{"formula": "PtHg2", "sg": "P4/mmm", "xc": "DFT (r2SCAN)", "average Bader charge of Pt [e]": -0.34, "average Bader charge of Hg [e]": 0.17}
{"formula": "Rb3Pb4F12", "sg": "Im-3", "xc": "DFT (r2SCAN)", "calculated electronic band gap E_g with SOC included [eV]": 0.00}